Crystal  Symmetry  Theory  Result
PdLaCa  P21/c  DFT (r2SCAN)  principal EFG component Vzz at the Ca site 1.91 ×10²¹ V/m²; η of the EFG at Ca 0.17; Ca quadrupolar coupling magnitude 1.88 MHz; highest-frequency Ca NQR line 0.403 MHz; principal EFG component Vzz at the La site -6.93 ×10²¹ V/m²; η of the EFG at La 0.57
lanthanum(III) phosphate  Cmcm  DFT (r2SCAN)  principal EFG component Vzz at the La site 7.89 ×10²¹ V/m²; η of the EFG at La 0.38; La quadrupolar coupling magnitude 39.3 MHz; highest-frequency La NQR line 8.30 MHz; principal EFG component Vzz at the P site 0.78 ×10²¹ V/m²; η of the EFG at P 0.14
TiHfMnO6  P42nm  r2SCAN+U  principal EFG component Vzz at the Mn site 1.34 ×10²¹ V/m²; η of the EFG at Mn 0.58; Mn quadrupolar coupling magnitude 10.7 MHz; highest-frequency Mn NQR line 3.04 MHz; principal EFG component Vzz at the Hf site 16.4 ×10²¹ V/m²; η of the EFG at Hf 0.72
Y8Si3Te3Se  R-3m  r2SCAN+rVV10  principal EFG component Vzz at the Si site 0.47 ×10²¹ V/m²; η of the EFG at Si 0.72; principal EFG component Vzz at the Te site -4.55 ×10²¹ V/m²; η of the EFG at Te 0.32; principal EFG component Vzz at the Se site 0.39 ×10²¹ V/m²; η of the EFG at Se 0.00
InCu2Zr2  Cmmm  DFT (r2SCAN)  principal EFG component Vzz at the Zr site -4.06 ×10²¹ V/m²; η of the EFG at Zr 0.53; Zr quadrupolar coupling magnitude 17.3 MHz; highest-frequency Zr NQR line 4.94 MHz; principal EFG component Vzz at the Cu site 4.06 ×10²¹ V/m²; η of the EFG at Cu 0.64
Cr2Te2ICl  Pmm2  r2SCAN+rVV10  principal EFG component Vzz at the I site -31.1 ×10²¹ V/m²; η of the EFG at I 0.02; I quadrupolar coupling magnitude 517 MHz; highest-frequency I NQR line 155 MHz; principal EFG component Vzz at the Cl site -8.81 ×10²¹ V/m²; η of the EFG at Cl 0.78
Mg11Pd4Au9  Cmmm  DFT (r2SCAN)  principal EFG component Vzz at the Pd site -3.86 ×10²¹ V/m²; η of the EFG at Pd 0.40; Pd quadrupolar coupling magnitude 61.5 MHz; highest-frequency Pd NQR line 17.9 MHz
HfRh2Ge  I4/mmm  DFT (r2SCAN)  principal EFG component Vzz at the Ge site 3.24 ×10²¹ V/m²; η of the EFG at Ge 0.00; Ge quadrupolar coupling magnitude 15.4 MHz; highest-frequency Ge NQR line 2.56 MHz